Computed values

AgMnSe₂ (No. 160) | PET-OMat-S (machine-learned potential) (remark: not the ground state) | mean atomic volume: 22.1 Å3/atom
(1 1 0) RuZn₄ surface (No. 87), d_slab = 17.7 Å | DFT-HSE06 | calculated VBM–CBM gap: 0.00 eV